r²SCAN gives BN (boron nitride) (Fmm2) (under an applied pressure of 1 GPa) an average electron effective mass of 0.46 mₑ. PBE gives beryllium zinc sulfide (BeZnS2) (P-4m2) (remark: doubtful) an average electron effective mass of 0.43 mₑ. r²SCAN gives defect chalcopyrite In2HgTe4 an average electron effective mass of 0.10 mₑ. PBEsol predicts that copper aluminum gallium oxide (Cu3AlGa2O6) (C2/m) has an average electron effective mass of 0.53 mₑ. TASK predicts that hexagonal trilithium antimonide (P63/mmc) has an average electron effective mass of 0.29 mₑ. AM05 predicts that SnS2 (stannic sulfide) (I-42d) has an average electron effective mass of 0.33 mₑ. optB88-vdW gives 3C-SiC (F-43m) (-2.4% uniaxial strain along [110], other dimensions held) an average electron effective mass of 0.29 mₑ. In the lab, unstrained SiC (cubic, F-43m) shows an electron mass of 0.345 m_e (average mass at X valley). PBEsol gives B3 aluminum monophosphide (+3% (001) biaxial strain, out-of-plane dimension fixed) (remark: doubtful: the result may have an error that comes from the set-up or the analysis) an average electron effective mass of 0.35 mₑ. GLLB-SC predicts that LiF (lithium fluoride) has an average electron effective mass of 0.90 mₑ. r²SCAN predicts that sodium mercury oxide (Na2HgO2) (I4/mmm) has an average electron effective mass of 0.66 mₑ. PBEsol gives GaAlP2 (P3m1) an average electron effective mass of 0.28 mₑ. PBE gives wurtzite magnesium telluride an average electron effective mass of 0.18 mₑ.